Simulation summary

V3GeN (space group Cmcm, no. 63), (130) facet
functional: PET-MAD
transition-state energy for N2 dissociation (MLIP energies and geometries): 0.08 eV
MLIP molecular adsorption energy of N2 (MLIP-relaxed structures): -0.74 eV
N2 dissociation final-state energy EFS (adjacent fragments, ML potential energies and geometries): -1.98 eV

ZrNiAl-type ScRuSi, (11-21) facet
functional: PET-MAD
transition-state energy for N2 dissociation (MLIP energies and geometries): -0.04 eV
MLIP molecular adsorption energy of N2 (MLIP-relaxed structures): -1.01 eV
N2 dissociation final-state energy EFS (adjacent fragments, ML potential energies and geometries): -2.08 eV

NbRuP (space group Pnma), (210) surface
functional: PET-MAD
transition-state energy for N2 dissociation (MLIP energies and geometries): 0.87 eV
MLIP molecular adsorption energy of N2 (MLIP-relaxed structures): -0.64 eV
N2 dissociation final-state energy EFS (adjacent fragments, ML potential energies and geometries): -0.07 eV

MoRuP (space group Pnma, no. 62), (210) facet
functional: PET-MAD
transition-state energy for N2 dissociation (MLIP energies and geometries): 1.74 eV
MLIP molecular adsorption energy of N2 (MLIP-relaxed structures): -0.63 eV
N2 dissociation final-state energy EFS (adjacent fragments, ML potential energies and geometries): 0.90 eV

LaFe2Si2 (space group I4/mmm, no. 139), (001) facet
functional: PET-MAD
transition-state energy for N2 dissociation (MLIP energies and geometries): 1.26 eV
MLIP molecular adsorption energy of N2 (MLIP-relaxed structures): -0.47 eV
N2 dissociation final-state energy EFS (adjacent fragments, ML potential energies and geometries): -0.07 eV

CaNi3Cu2 (space group P6/mmm, no. 191), (10-10) facet
functional: PET-MAD
transition-state energy for N2 dissociation (MLIP energies and geometries): 1.02 eV
MLIP molecular adsorption energy of N2 (MLIP-relaxed structures): -1.85 eV
N2 dissociation final-state energy EFS (adjacent fragments, ML potential energies and geometries): 0.51 eV

Sc2Ni2In (space group P4/mbm, no. 127), (201) facet
functional: PET-MAD
transition-state energy for N2 dissociation (MLIP energies and geometries): -0.11 eV
MLIP molecular adsorption energy of N2 (MLIP-relaxed structures): -1.03 eV
N2 dissociation final-state energy EFS (adjacent fragments, ML potential energies and geometries): -2.10 eV

DyCo3B2 (space group P6/mmm), (10-11) surface
functional: PET-MAD
transition-state energy for N2 dissociation (MLIP energies and geometries): -0.53 eV
MLIP molecular adsorption energy of N2 (MLIP-relaxed structures): -1.38 eV
N2 dissociation final-state energy EFS (adjacent fragments, ML potential energies and geometries): -0.90 eV

ErZrRu2 (space group P4/mmm, no. 123), (001) facet
functional: PET-MAD
transition-state energy for N2 dissociation (MLIP energies and geometries): -0.02 eV
MLIP molecular adsorption energy of N2 (MLIP-relaxed structures): -1.08 eV
N2 dissociation final-state energy EFS (adjacent fragments, ML potential energies and geometries): -0.55 eV

W4TcP5 (space group P-6m2, no. 187), (10-13) facet
functional: PET-MAD
transition-state energy for N2 dissociation (MLIP energies and geometries): 0.26 eV
MLIP molecular adsorption energy of N2 (MLIP-relaxed structures): -1.62 eV
N2 dissociation final-state energy EFS (adjacent fragments, ML potential energies and geometries): -0.75 eV

Nb3GaN (space group Cmcm, no. 63), (130) facet
functional: PET-MAD
transition-state energy for N2 dissociation (MLIP energies and geometries): -0.41 eV
MLIP molecular adsorption energy of N2 (MLIP-relaxed structures): -1.39 eV
N2 dissociation final-state energy EFS (adjacent fragments, ML potential energies and geometries): -3.13 eV

Gd2Ni2Al (space group Immm, no. 71), (100) facet
functional: PET-MAD
transition-state energy for N2 dissociation (MLIP energies and geometries): 0.46 eV
MLIP molecular adsorption energy of N2 (MLIP-relaxed structures): -0.82 eV
N2 dissociation final-state energy EFS (adjacent fragments, ML potential energies and geometries): -1.82 eV